Hg2Zn3S5 [R3m], +2% uniaxial strain along [11-20], other dimensions held / Stillinger-Weber (force field) (remark: without LO-TO splitting) / top zone-centre optical mode: 445 cm⁻¹
WTi2Al [No. 131] / DFT (PBEsol) / enthalpy of formation: -0.15 eV per atom